With r²SCAN+rVV10, we obtain for the ligand transfer F* + Hhfac → hfac* + HF, which hands hfac to a top Hf atom (originally bonded to 5 F and 1 O) on amorphous-phase HfO2, θ(F) = 6.7 nm⁻² (A = 1.19 nm² per surface cell) (remark: one patch of a glass that a learned potential made; the surface is metastable, as it has a lower form) an O-Hf separation at the saddle point (bond formed in the reaction) of 2.20 Å, a H-F separation at the saddle point (bond formed in the reaction) of 0.99 Å, a hydrogen-oxygen distance in the transition-state geometry, for the bond that breaks of 1.44 Å, a fluorine-hafnium distance in the transition-state geometry, for the bond that breaks of 2.22 Å and a lower-bound estimate of the imaginary harmonic frequency at the transition state of 65 cm^-1.